With DFT-r2SCAN, we obtain for an O atom (bonded to 2 Ga and 1 Zn; 3.69 Å from the defect) at interstitial H (charge -1; as a hydroxyl; nearest metals Ga at 2.5 Å, In at 2.7 Å, Zn at 3.0 Å, In at 3.4 Å and In at 3.5 Å) in a-InGaZnO4 model prepared by cooling at 270 K/ps (remark: not checked against measurements; a learned potential made the glass; it may ionize in a larger cell; metals trap two of the electrons, and in HSE06 such forms are almost never as stable as charge +1; without the cell's charged background, about 0.2 eV higher per unit of positive charge; with the core hole its sign may differ) an initial-state O 1s core-level binding energy shift relative to the O average in the defect-free film of 0.30 eV and a defect-induced initial-state shift in the O 1s binding energy of the same atom of 0.30 eV.